Relaxed structures from a DFT study of one Ca atom on free-standing monolayer 1H-MoS2 with Re in place of one Mo

They can include metastable forms and reference structures, such as a clean host or a free molecule. Learned potentials proposed many of the starting structures, and made any amorphous part.

A slab (CaMo26ReS54, net moment 1 μB), relaxed in r2SCAN+rVV10:
82
Lattice="14.2758 8.2421 0 -14.2758 8.2421 0 0 0 17" pbc="T T F"
S 0.013 1.935 6.008
S -3.148 1.838 6.119
S 3.151 1.843 6.08
S -4.766 4.574 6.086
S -1.581 4.603 6.087
S 1.595 4.608 6.085
S 4.764 4.584 6.078
S -9.561 7.326 6.073
S -6.371 7.322 6.074
S -3.19 7.325 6.078
S 0.002 7.34 6.074
S 3.19 7.335 6.075
S 6.371 7.331 6.088
S 9.564 7.322 6.129
S -7.954 10.069 6.076
S -4.779 10.059 6.08
S -1.607 10.056 6.082
S 1.599 10.064 6.077
S 4.775 10.072 6.08
S 7.946 10.075 6.093
S -6.34 12.811 6.087
S -3.193 12.783 6.062
S 0 12.771 6.082
S 3.176 12.807 6.062
S 6.335 12.818 6.083
S 1.488 15.566 6.144
S -1.492 15.567 6.185
Re 0.021 0.283 7.641
Mo -1.519 2.78 7.647
Mo 1.559 2.78 7.647
Mo 4.743 2.753 7.632
Mo -6.358 5.499 7.634
Mo -3.182 5.504 7.638
Mo 0.006 5.526 7.636
Mo 3.186 5.512 7.634
Mo 6.351 5.491 7.639
Mo -7.962 8.237 7.628
Mo -4.784 8.232 7.633
Mo -1.597 8.234 7.633
Mo 1.598 8.242 7.63
Mo 4.772 8.243 7.636
Mo -11.135 8.25 7.629
Mo -6.365 10.973 7.635
Mo -3.198 10.973 7.645
Mo -0.002 10.952 7.633
Mo 3.19 10.989 7.633
Mo 6.349 10.988 7.644
Mo -1.613 13.591 7.641
Mo 1.587 13.641 7.64
Mo 4.736 13.733 7.631
Mo -4.768 2.762 7.656
Mo 7.937 8.258 7.654
Mo 11.139 8.261 7.678
Mo -4.742 13.684 7.652
S -1.433 15.526 9.141
S 1.517 15.573 9.132
S 3.164 1.836 9.19
S -3.153 1.899 9.221
S -7.945 4.589 9.187
S -4.772 4.602 9.196
S -1.577 4.621 9.19
S 1.598 4.619 9.191
S 4.759 4.58 9.19
S -9.558 7.329 9.182
S -6.376 7.326 9.186
S -3.19 7.331 9.188
S 0.004 7.345 9.189
S 3.184 7.336 9.189
S 6.347 7.323 9.194
S 9.511 7.291 9.205
S -1.598 10.048 9.189
S -7.957 10.063 9.185
S -4.787 10.05 9.192
S 1.6 10.06 9.185
S 4.763 10.07 9.193
S 7.926 10.085 9.208
S -6.358 12.795 9.194
S -3.187 12.772 9.236
S 0.008 12.753 9.193
S 3.184 12.805 9.206
S 0.016 1.935 9.296
Ca 11.247 8.198 10.992

A slab (CaMo26ReS54, net moment 1 μB), relaxed in r2SCAN+rVV10:
82
Lattice="14.2758 8.2421 0 -14.2758 8.2421 0 0 0 17" pbc="T T F"
S -4.772 4.596 6.043
S -1.61 4.6 6.033
S -12.617 7.285 6.046
S -6.339 7.339 6.037
S -3.178 7.347 6.036
S -0.01 7.317 6.05
S 3.154 7.306 6.043
S 6.327 7.309 6.04
S 9.504 7.332 6.038
S -4.76 10.095 6.045
S 1.571 10.067 6.046
S 4.747 10.053 6.036
S 7.902 10.063 6.041
S 6.344 12.816 6.038
S 1.566 4.54 6.063
S 4.741 4.559 6.059
S 7.927 4.587 6.054
S -9.497 7.322 6.058
S -11.118 10.056 6.082
S -7.942 10.082 6.055
S -1.591 10.089 6.052
S 11.05 10.1 6.051
S -3.167 12.848 6.053
S 0.011 12.834 6.07
S 3.177 12.803 6.057
S -0.067 1.78 6.159
S 12.794 7.429 6.196
Mo 1.564 2.738 7.641
Mo -1.713 2.825 7.622
Mo -6.352 5.507 7.593
Mo -3.179 5.525 7.599
Mo -0.021 5.485 7.61
Mo 3.155 5.484 7.609
Mo 6.329 5.488 7.605
Mo 9.512 5.513 7.611
Mo -11.07 8.202 7.638
Mo -7.91 8.246 7.603
Mo 1.577 8.233 7.599
Mo 4.743 8.223 7.595
Mo 7.906 8.226 7.601
Mo -4.759 8.26 7.595
Mo -1.595 8.251 7.599
Mo 11 8.307 7.619
Mo -9.525 10.979 7.625
Mo -6.349 10.997 7.605
Mo -3.179 11.005 7.607
Mo -0.002 10.988 7.614
Mo 3.174 10.965 7.598
Mo 6.328 10.98 7.593
Mo 9.469 11.005 7.602
Mo -1.591 13.711 7.622
Mo 1.618 13.72 7.632
Mo 4.775 13.719 7.605
Re -13.993 8.218 7.683
S -4.778 4.604 9.15
S 12.72 7.401 9.106
S -0.085 1.891 9.179
S -1.621 4.631 9.185
S 1.571 4.58 9.172
S 4.747 4.577 9.165
S 7.922 4.584 9.158
S -9.455 7.305 9.166
S -6.33 7.333 9.154
S -3.182 7.35 9.155
S -0.011 7.327 9.153
S 3.158 7.318 9.156
S 6.322 7.316 9.157
S 9.477 7.329 9.182
S -11.1 10.066 9.192
S -7.923 10.074 9.165
S -4.762 10.085 9.157
S -1.597 10.076 9.158
S 1.583 10.058 9.158
S 4.753 10.051 9.151
S 7.891 10.067 9.152
S 11.02 10.115 9.178
S -3.184 12.83 9.174
S 0.001 12.807 9.18
S 3.208 12.773 9.159
S 6.354 12.808 9.152
S 1.764 15.459 9.282
Ca -14.195 8.252 10.967

A slab (CaMo26ReS54, net moment 1 μB), relaxed in r2SCAN+rVV10:
82
Lattice="14.2758 8.2421 0 -14.2758 8.2421 0 0 0 17" pbc="T T F"
S -12.615 7.283 6.04
S -3.211 1.854 6.144
S -7.927 4.577 6.087
S -4.766 4.602 6.099
S -1.598 4.601 6.092
S 1.567 4.559 6.096
S 4.75 4.568 6.089
S 7.931 4.585 6.094
S -9.498 7.318 6.091
S -6.336 7.339 6.084
S -3.172 7.341 6.092
S -0.005 7.323 6.094
S 3.161 7.312 6.085
S 6.333 7.318 6.092
S 9.492 7.325 6.092
S -11.105 10.057 6.095
S -7.93 10.077 6.083
S -4.752 10.09 6.085
S -1.582 10.087 6.09
S 1.583 10.071 6.083
S 4.752 10.06 6.084
S 7.907 10.069 6.099
S -3.165 12.848 6.096
S 0.014 12.831 6.095
S 3.188 12.808 6.091
S -0.058 1.758 6.2
S 12.724 7.413 6.199
Mo -9.502 5.486 7.644
Mo -6.352 5.513 7.645
Mo 3.162 5.482 7.644
Mo 6.333 5.487 7.645
Mo -7.919 8.247 7.64
Mo 1.582 8.241 7.641
Mo 4.744 8.23 7.642
Mo -4.755 8.261 7.642
Mo -1.585 8.255 7.645
Mo -9.515 10.978 7.644
Mo -6.346 10.994 7.641
Mo -3.167 11.004 7.644
Mo 0.01 10.993 7.644
Mo 3.174 10.976 7.64
Mo 6.325 10.986 7.645
Mo 1.605 2.742 7.653
Mo -4.818 2.782 7.66
Mo -1.667 2.846 7.685
Mo -3.169 5.522 7.661
Mo -0.015 5.497 7.659
Mo 9.508 5.507 7.659
Re -14.039 8.105 7.669
Mo -11.091 8.2 7.657
Mo 7.909 8.225 7.661
Mo 10.978 8.262 7.685
Mo -1.573 13.724 7.653
Mo 1.629 13.747 7.657
S 0.011 1.788 9.159
S -3.276 1.891 9.211
S -7.93 4.578 9.2
S -4.784 4.622 9.207
S 1.585 4.572 9.204
S 4.751 4.568 9.196
S 7.921 4.571 9.2
S -9.484 7.315 9.2
S -6.338 7.345 9.198
S 0.001 7.339 9.2
S 3.161 7.316 9.195
S 6.315 7.313 9.204
S -3.176 7.359 9.204
S -11.083 10.064 9.204
S -7.927 10.075 9.197
S -4.756 10.088 9.195
S -1.581 10.086 9.197
S 1.587 10.069 9.197
S 4.746 10.059 9.198
S 7.881 10.073 9.207
S -3.167 12.826 9.204
S 0.018 12.809 9.204
S 3.198 12.798 9.2
S -1.543 15.581 9.16
S -1.594 4.64 9.253
S -12.588 7.268 9.295
S 9.46 7.303 9.253
Ca -1.621 0.936 10.96

A slab (CaMo26ReS54, net moment 1 μB), relaxed in r2SCAN+rVV10:
82
Lattice="14.2758 8.2421 0 -14.2758 8.2421 0 0 0 17" pbc="T T F"
S -0.001 1.918 6.04
S -3.158 1.84 6.094
S 3.156 1.84 6.094
S -4.763 4.579 6.081
S -1.59 4.6 6.09
S 1.588 4.599 6.09
S 4.761 4.579 6.081
S -9.546 7.321 6.095
S -6.364 7.325 6.083
S -3.188 7.329 6.082
S -0.001 7.332 6.085
S 3.186 7.329 6.082
S 6.362 7.325 6.083
S 9.544 7.322 6.095
S -7.946 10.073 6.088
S -4.772 10.069 6.09
S -1.603 10.057 6.098
S 1.601 10.057 6.098
S 4.77 10.069 6.091
S 7.944 10.073 6.088
S -6.34 12.82 6.093
S -3.186 12.802 6.092
S -0.001 12.778 6.144
S 3.183 12.802 6.092
S 6.338 12.82 6.093
S -1.495 15.556 6.2
S 1.492 15.557 6.2
Mo -4.752 2.756 7.643
Mo 4.749 2.756 7.642
Mo -6.349 5.493 7.639
Mo -3.184 5.504 7.638
Mo -0.001 5.514 7.643
Mo 3.182 5.504 7.638
Mo 6.347 5.493 7.639
Mo -7.948 8.241 7.643
Mo -4.778 8.237 7.639
Mo -1.6 8.228 7.643
Mo 1.597 8.228 7.643
Mo 4.775 8.238 7.64
Mo 7.945 8.241 7.643
Mo -6.358 10.985 7.643
Mo 6.356 10.985 7.644
Re -0.002 0.275 7.67
Mo -1.557 2.78 7.657
Mo 1.555 2.78 7.657
Mo -11.1 8.263 7.653
Mo 11.098 8.262 7.653
Mo -0.001 10.922 7.659
Mo -3.199 10.98 7.66
Mo 3.196 10.98 7.66
Mo -1.632 13.619 7.685
Mo 1.629 13.62 7.685
Mo -4.754 13.724 7.658
Mo 4.752 13.724 7.658
S -3.175 1.856 9.204
S 3.173 1.856 9.203
S -7.92 4.575 9.198
S -4.763 4.584 9.195
S -1.595 4.615 9.198
S 1.593 4.615 9.198
S 4.761 4.584 9.195
S 7.918 4.575 9.198
S -9.524 7.33 9.203
S -6.36 7.323 9.193
S -3.193 7.324 9.196
S -0.001 7.329 9.198
S 3.191 7.324 9.196
S 6.358 7.323 9.194
S 9.522 7.33 9.203
S -12.722 7.359 9.162
S 12.719 7.358 9.163
S -1.613 10.031 9.206
S 1.61 10.031 9.206
S -7.945 10.074 9.195
S -4.786 10.055 9.203
S 4.784 10.056 9.203
S 7.943 10.074 9.195
S -0.001 12.702 9.211
S -0.001 1.95 9.297
S -3.223 12.784 9.252
S 3.22 12.785 9.252
Ca 0 14.615 10.96
